Computed values

formula; space group; system; method; remark; result
β-trisilicon tetranitride; -; substitutional carbon on the nitrogen site, charge 0, spin 1/2, on the N site with 3 Si at a mean 1.73 Å, about C3h symmetry, nucleus: N with 3 Si at 1.74 Å, 2.84 Å from the atom with the most spin, mean of 2 alike; HSE06 hybrid DFT; -; "isotropic ¹⁴N hyperfine coupling a 7.27 MHz; axial ¹⁴N hyperfine coupling b (A∥ = a + 2b) 3.51 MHz; quadrupole coupling eQVzz/h of ¹⁴N -1.96 MHz; field-gradient asymmetry η 0.00; net spin on the atom (in its Voronoi cell) 0.063 electrons; net s spin on the atom (in its PAW sphere) 0.003 electrons"
amorphous Ta2O5 with 4.7 OH/nm²; -; reaction Ru(PhEt)(Et-chd) → Ru(PhEt)* + Et-chd (Ru(PhEt)(Et-chd) = (1-ethyl-1,4-cyclohexadiene)(ethylbenzene)ruthenium), supercell area of 1.27 nm²; r2SCAN+rVV10; "this method missed its lab check on barriers; a lower path may exist; a structure isn't fully relaxed; one patch of a glass that a learned potential made; the saddle may be that of another motion; the slab has a lower form"; "activation barrier (from the adsorbed state) 2.66 eV; transition-state energy (relative to the separated reactants) 1.19 eV"
wurtzite AlN alloyed with Mg and Si at 25% and 25% of the cation sites, respectively; -; no applied stress, one SQS realization with cell contents Al24Mg12Si12N48; r2SCAN meta-GGA; the same calculation in r2SCAN+rVV10 missed its lab check; "optical permittivity perpendicular to c 4.24; optical permittivity along c 4.40"
gaseous Hf(NH2)2; -; name: diamidohafnium; ωB97M-V without VV10//ωB97X-D3(BJ); "not checked against measurements; the spin-orbit correction may lower a closed shell slightly too much"; mean static electronic polarizability 14.6 Å³
CH3Br adsorbed on Si-terminated Mo3Si(110); -; -; detailed balance with unit sticking on r2SCAN+rVV10//rev-vdW-DF2; the same calculation in rev-vdW-DF2 missed its lab check on binding energies; "log10 of the desorption rate constant in s⁻¹ (200 °C) 9.0; log10 of the desorption rate constant in s⁻¹ (300 °C) 10.0; log10 of the desorption rate constant in s⁻¹ (400 °C) 10.7"
single interstitial Ni atom in a-Ni50Zr50; -; starting positions at the largest voids, after relaxation, mean over sites; r2SCAN meta-GGA; a learned potential made the glass; "Bader charge of Ni (at the easiest hop's saddle) -1.06 e; Bader volume of Ni (at the easiest hop's saddle) 16.5 Å³; magnetic moment of Ni (at the easiest hop's saddle) 0.0 μB; distance from Ni to its nearest atom (at the easiest hop's saddle) 2.35 Å"
Si2H6* → SiH3SiH2* + H* on O-precovered, Si-terminated tetragonal MoSi2(112) (12.1 O/nm²); -; A = 1.24 nm²; harmonic transition-state theory on rev-vdW-DF2; "this method missed its lab check on clean surfaces' barriers; the layer has a lower arrangement that the search missed; the surface itself rearranges; may include a further rebuilding of the surface"; log10 of the reaction probability per collision from the gas (300 °C, if the layer doesn't block it) -8.1
amorphous TiO2 with 4.1 OH/nm²; -; reaction O-H* + Ru(PhEt)(Et-chd) → O-Ru(Et-chd)(PhEt·H)* (Ru(PhEt)(Et-chd) = (1-ethyl-1,4-cyclohexadiene)(ethylbenzene)ruthenium), supercell area of 1.46 nm²; optB88-vdW//r2SCAN+rVV10; "not checked against measurements; one patch of a glass that a learned potential made"; reaction energy (from the separated reactants to the adsorbed products) -1.46 eV
atomic Cl adsorbed on Si(100)-(2×1), with one F on each dimer atom; -; coverage 0.85 per nm²; r2SCAN+rVV10; a bond of the surface opens; "deformation energy of the surface 1.92 eV; interaction energy of the deformed adsorbate and surface -4.47 eV; nonlocal dispersion term of the adsorption energy -0.15 eV; zero-point energy change on adsorption 0.03 eV; highest harmonic wavenumber of the adsorbate 555 cm-1"
fluorine incorporated in place of oxygen in an amorphous In-Ga-O network (In-to-Ga ratio of 1 to 5); -; averaged over 5 sites where the replaced O was coordinated by 1 In and 2 Ga; HSE06 hybrid DFT; "a learned potential made the glass; not checked against measurements"; reaction energy of filling the O vacancy (negative if favourable) (from ½F2, charge +2 when empty and +1 when filled, Fermi level at the conduction band minimum) -5.57 eV
interstitial H near the interface of nitrided SiO2 on 4H-SiC(11-20); -; 6.8 Å into the 4H-SiC from interface 2, bonded to 1 C at charge +1, bonded to 4 Si at charge -1; HSE06 hybrid DFT; "one site in one model; a metastable level; this method missed its lab check; includes rebonding"; "vertical level above valence band of 4H-SiC (charge 0 to +1) -0.19 eV; relaxation energy after the vertical transition (charge 0 to +1) 2.57 eV; mass-weighted displacement ΔQ between the charge states (+1/0) 1.8 amu^½ Å"
the reaction Hf(NH2)* → Hf(NH)* + H* on Hf/N-terminated HfN(100); -; -; r2SCAN+rVV10//rev-vdW-DF2; "this method puts whole depositions too far uphill; the program warned about an electronic state"; reaction energy (each species adsorbed separately) -0.56 eV
In4AsP3; P-43m, cubic; substitutional boron on the phosphorus site, atomically ordered alloy; HSE06 hybrid DFT; -; emission width at 300 K (electron capture at charge -1) 0.28 eV
F substituting for O at the 180° domain wall on (100) in ferroelectric orthorhombic (Pca2_1) HfO2; -; with the tetragonal pattern reversed and the polar layers in register, charge +1, defect at (0.25, 0.75, 0.25) of the non-polar parent's cell, 3-fold O site, one defect per 51 Å² of wall; r2SCAN on r2SCAN+rVV10 geometries; "not checked against measurements; uncorrected for its images' field, which can attract the wall"; size of its energy difference between the two domains 0.002 eV
α-cristobalite SiO2(101) surface with 4.9 single silanol groups per nm²; -; "N atom (in C4H12N, which has no bond to the surface; bonded to 2 H and 2 C; donating 2 H bonds to O) of reacted HNEt2 (turned into C4H12N (with H from the slab, with no bond to the surface)), θ = 0.61 nm⁻²"; PBEsol ΔSCF on r2SCAN+rVV10 geometries; "not checked against measurements; other products may be lower"; core-level N 1s binding-energy shift (relative to N bonded to H and 2 C in gaseous HNEt2) 2.19 eV
AlMe2Cl adsorbed on bare Ge(100), with buckled dimers (p(2×2)); -; coverage 0.78 per nm², reacted: split into AlCH3Cl (on Ge) and CH3 (on Ge), 1 Al-C bond opened; RPBE-D3//r2SCAN+rVV10; "the same calculation in r2SCAN+rVV10 missed its lab check; counts from the monomer, though the vapour can be largely dimers; other products may be lower"; reactive adsorption energy from the gas (negative if exothermic) -1.45 eV
reaction O2* → 2 O* on Ru(0001) precovered with 1.3 chd per nm²; -; 1.59 nm² cell, chd: 1,3-cyclohexadiene; rev-vdW-DF2; "not checked against measurements; an adsorbed state may be short-lived; the search may have missed a lower arrangement of the layer"; reaction energy (each species adsorbed separately) -3.75 eV
a-InZnO (In:Zn = 1:1); -; "O atom (bonded to 1 In and 2 Zn; 3.58 Å from the defect) at an O vacancy holding one H (charge -1; as H on metal; the missing O was bonded to 1 In and 3 Zn; nearest metals Zn at 1.8 Å, Zn at 2.1 Å, In at 2.2 Å, Zn at 2.4 Å and Zn at 3.3 Å)"; r2SCAN meta-GGA; "such values missed their lab check; a learned potential made the glass; it may ionize in a larger cell; metals trap two of the electrons, and in HSE06 such forms are almost never as stable as charge +1"; "quadrupole coupling C_Q of ¹⁷O 2.86 MHz; field-gradient asymmetry η 0.68"
O-site Cl dopant in a-InGaZnO4; -; O site with Zn–O = 1.91 Å and In–O = 2.16, 2.16, 2.29 Å before defect formation; HSE06 (relaxed in HSE06); "a learned potential made the glass; not checked against measurements; one site in one model"; "reaction energy of filling the O vacancy (negative if favourable) (from ½Cl2, charge 0 when empty and +1 when filled, Fermi level at the conduction band minimum) -0.95 eV; reaction energy of filling the O vacancy (negative if favourable) (from ½Cl2, charge +2 when empty and +1 when filled, Fermi level at the conduction band minimum) -1.92 eV"
titanium disilicide (TiSi2); Fddd, orthorhombic; nickel diffusion via vacancies, replacing silicon, with a silicon-site vacancy as its partner, axes labelled in order of increasing length a, b, c; r2SCAN meta-GGA; "not checked against measurements; activation energies built on it missed their lab check"; "migration barrier (along [1-10]) 0.86 eV; upper bound on the migration barrier (in all three dimensions) 0.93 eV; top of the highest hop in which the guest moves (above the lowest guest-vacancy pair) 0.68 eV"
monoclinic ZrO2; P21/c; Si on Zr's site, charge 0, atom: O with 1 Si at 1.64 Å and 2 Zr at 2.18 to 2.23 Å, 1.6 Å from the defect; HSE06 ΔSCF on r2SCAN geometries; such values missed their lab check; "core-level O 1s binding-energy shift (relative to the same site in the perfect crystal) 1.07 eV; core-level O 1s binding-energy shift (relative to the mean over O's sites in the perfect crystal) 0.82 eV"
ALD surface step Cu(CH3N(CH3)CH2CH(CH2)O)* → Cu* + CH3N(CH3)CH2CH(CH2)O* on the Al-terminated θ-CuAl2(001) slab; -; -; rev-vdW-DF2; this method missed its lab check; activation barrier from the adsorbed reactant 0.57 eV
gaseous PCl4; -; name: phosphorus tetrachloride; r2SCAN-D4//ωB97X-D3(BJ); not checked against measurements; "vertical ionization energy 8.86 eV; adiabatic ionization energy 7.06 eV; vertical electron affinity 2.25 eV; adiabatic electron affinity 3.52 eV; anion vertical detachment energy 4.32 eV"
amorphous mixed oxide of indium, gallium and zinc in the atomic proportions 4:2:3; -; "O atom (bonded to 2 In, 1 Ga and 1 Zn; 2.57 Å from the defect) at an O vacancy (charge +2; the missing O was bonded to 2 In and 2 Zn; nearest metals In at 2.2 Å, Zn at 2.3 Å, Zn at 2.4 Å, In at 2.5 Å and In at 3.4 Å)"; r2SCAN meta-GGA; "not checked against measurements; a learned potential made the glass; without the cell's charged background, about 0.2 eV higher per unit of positive charge; with the core hole its sign may differ"; "initial-state O 1s binding-energy shift (relative to its element's mean in the defect-free film) 0.16 eV; initial-state O 1s binding-energy shift (relative to the same atom without the defect) 0.58 eV"